DFT results

In3Se4 (indium selenide) (space group No. 12), (110) slab, 7.6 Å thick; r²SCAN; workfunction: 4.40 eV